{"compound": "FeRuLa2Si4", "space_group": "Amm2", "method": "MACE-MPA-0 (machine-learned potential)", "volume [Å³ per atom]": 18.8}